DFT (PBEsol) gives the (11-20) face of InB3N4 (space group No. 156) (4.1 Å film) an electron affinity of 4.65 eV.
optB88-vdW predicts that the (110) surface of K2LiGaAs2 (space group Cmce) (14.4 Å film) has an electron affinity of 2.75 eV.